Simulation summary

1. bilayer with GaS on top of MgPSe3: HSE06 with r2SCAN's spin-orbit shift computed band gap Eg of MgPSe3 3.039 eV, computed band gap Eg of GaS 3.297 eV
2. bilayer with PdSe2 on top of ZrS2: HSE06 with r2SCAN's spin-orbit shift computed band gap Eg of ZrS2 1.981 eV, computed band gap Eg of PdSe2 2.252 eV
3. bilayer with ZrNCl on top of HfSeS: HSE06 with r2SCAN's spin-orbit shift computed band gap Eg of HfSeS 1.411 eV, computed band gap Eg of ZrNCl 2.881 eV
4. BiOBr on MoSi2N4: HSE06 with r2SCAN's spin-orbit shift computed band gap Eg of MoSi2N4 2.396 eV, computed band gap Eg of BiOBr 3.083 eV
5. bilayer with MgAl2Se4 on top of WS2: HSE06 with r2SCAN's spin-orbit shift computed band gap Eg of WS2 2.044 eV, computed band gap Eg of MgAl2Se4 2.101 eV
6. bilayer with MoTe2 on top of PtSeS: HSE06 with r2SCAN's spin-orbit shift computed band gap Eg of PtSeS 2.111 eV, computed band gap Eg of MoTe2 1.367 eV
7. bilayer with ZrSe3 on top of In2Se3-tet: HSE06 with r2SCAN's spin-orbit shift computed band gap Eg of In2Se3-tet 1.504 eV, computed band gap Eg of ZrSe3 1.222 eV
8. bilayer with PtSe2 on top of TiNBr: HSE06 with r2SCAN's spin-orbit shift computed band gap Eg of TiNBr 1.597 eV, computed band gap Eg of PtSe2 1.741 eV
9. bilayer with HfSe3 on top of CdI2: HSE06 with r2SCAN's spin-orbit shift computed band gap Eg of CdI2 3.116 eV, computed band gap Eg of HfSe3 1.053 eV
10. bilayer with MgAl2Se4 on top of SnS2: HSE06 with r2SCAN's spin-orbit shift (remark: unreliable, as it has next to no gap) computed band gap Eg of SnS2 2.457 eV, computed band gap Eg of MgAl2Se4 2.101 eV
11. bilayer with PtSSe on top of MoS2: HSE06 with r2SCAN's spin-orbit shift computed band gap Eg of MoS2 2.074 eV, computed band gap Eg of PtSSe 2.111 eV
12. bilayer with SnSe2 on top of InSe: HSE06 with r2SCAN's spin-orbit shift computed band gap Eg of InSe 2.388 eV, computed band gap Eg of SnSe2 1.452 eV